AlReSi (I4mm) by PBE -> D_calc 9.72 g cm⁻³, E_compound − E_competing phases -97 meV/atom, cohesive energy 5.74 eV atom⁻¹
NiY (Cmcm) by r2SCAN -> D_calc 6.10 g cm⁻³, cohesive energy 4.76 eV atom⁻¹, Fermi-level density of states 0.74 per eV per atom
BaMn2SbAs (I4mm) by r2SCAN -> D_calc 5.74 g cm⁻³, E_compound − E_competing phases 13 meV/atom, cohesive energy 3.64 eV atom⁻¹
PdI2Br (C2) by r2SCAN+rVV10 -> D_calc 5.96 g cm⁻³, E_compound − E_competing phases 24 meV/atom, cohesive energy 2.45 eV atom⁻¹
YTh2SiN5 (Pna21) by r2SCAN -> D_calc 8.82 g cm⁻³, E_compound − E_competing phases -21 meV/atom, cohesive energy 6.72 eV atom⁻¹
VBO4 (R-3) by r2SCAN -> D_calc 1.76 g cm⁻³, E_compound − E_competing phases 33 meV/atom, cohesive energy 6.14 eV atom⁻¹
Ca2GaTaO6 (R-3) by r2SCAN -> D_calc 6.14 g cm⁻³, cohesive energy 6.23 eV atom⁻¹
K2BaBr6 (P4/mmm), no spin by r2SCAN -> D_calc 3.21 g cm⁻³, cohesive energy 2.93 eV atom⁻¹
Hg2CsSb3 (Cmcm) by r2SCAN -> D_calc 7.11 g cm⁻³, E_compound − E_competing phases 86 meV/atom, cohesive energy 1.70 eV atom⁻¹, Fermi-level density of states 0.29 per eV per atom
ThB2O5 (I4_1/amd), spin polarisation off by r2SCAN -> D_calc 5.23 g cm⁻³, cohesive energy 7.24 eV atom⁻¹ [experiment: ThB2O5 (monoclinic, C2/m): density 5.53 g/cm³]
AlScBeS4 (Pnma) by r2SCANh -> D_calc 2.47 g cm⁻³
laurionite-type lead hydroxyiodide by r2SCAN -> D_calc 6.59 g cm⁻³, E_compound − E_competing phases -33 meV/atom, cohesive energy 3.36 eV atom⁻¹ [experiment: density 6.827 g/cm³ (iodolaurionite, single crystal, 288 K, specific gravity)]
chromium(III) fluoride (Fddd) by r2SCAN+U -> D_calc 3.71 g cm⁻³, E_compound − E_competing phases 61 meV/atom [experiment: CrF3 (R-3c): density 3.8 g/cm³ (288 to 298 K)]
BaRb4S3 (Cmcm) by r2SCAN+rVV10 -> D_calc 2.50 g cm⁻³, E_compound − E_competing phases 161 meV/atom, cohesive energy 3.22 eV atom⁻¹
TiPd2Zn (I4/mmm) by r2SCAN -> D_calc 9.30 g cm⁻³, E_compound − E_competing phases -22 meV/atom, cohesive energy 4.21 eV atom⁻¹, Fermi-level density of states 0.31 per eV per atom
Li5Co3O8 (F222) by r2SCAN+U -> D_calc 4.47 g cm⁻³, E_compound − E_competing phases 38 meV/atom
Li2Nb3Tc3Te6 (P-6) by r2SCAN+rVV10 -> D_calc 6.83 g cm⁻³, cohesive energy 4.71 eV atom⁻¹
MnRh2Ge (I4/mmm) by r2SCAN -> D_calc 10.02 g cm⁻³, E_compound − E_competing phases 32 meV/atom, cohesive energy 5.05 eV atom⁻¹, Fermi-level density of states 0.34 per eV per atom
Sr2Pd9Al8 (R-3m) by PBE -> D_calc 6.79 g cm⁻³, E_compound − E_competing phases 95 meV/atom, cohesive energy 4.12 eV atom⁻¹, Fermi-level density of states 0.40 per eV per atom
ZrYKS4 (Pmma) by r2SCAN+rVV10 -> D_calc 2.92 g cm⁻³, cohesive energy 5.37 eV atom⁻¹
PdNi (P4/nmm) by PBEsol -> D_calc 10.87 g cm⁻³, Fermi-level density of states 1.51 per eV per atom
TiHfSr2O6 (P2_1/c) by r2SCAN+U -> D_calc 6.45 g cm⁻³, E_compound − E_competing phases 10 meV/atom
cobalt tetrafluoride (R-3) by r2SCAN+U -> D_calc 3.81 g cm⁻³, E_compound − E_competing phases 68 meV/atom
PCl4 (Cm) by r2SCAN+rVV10 -> D_calc 2.07 g cm⁻³, E_compound − E_competing phases 41 meV/atom, cohesive energy 2.56 eV atom⁻¹